DFT results

compound	symmetry	system	theory	remark	static dielectric constant
SrSbBiO6	P312	+1.5% uniaxial strain parallel to [11-20]	r²SCAN	-	9.9
Y2Na2S2TeSe	Amm2	-	GGA-PBEsol	doubtful	21.6